Within GAM, AuBiOS in Cmme is found to have a theoretical band gap of 0.00 eV.
ordered In0.125Ga0.375Al0.5Se in P3m1 was studied in MACE-MPA-0+D3(BJ) (machine-learned potential), where its minimum optical phonon frequency ω_min at the Γ point (imaginary modes negative) equals 15.21 cm^-1.